crystal & symmetry & case & method & work function Φ [eV] \\
\hline
ScCuP2 & P4/nmm & (100) surface, 3.6 Å film & PBE & 4.63 \\
monoclinic YSc₂In₂N₅ & #12 & (100) surface, t_film = 18.7 Å & r2SCAN & 5.05 \\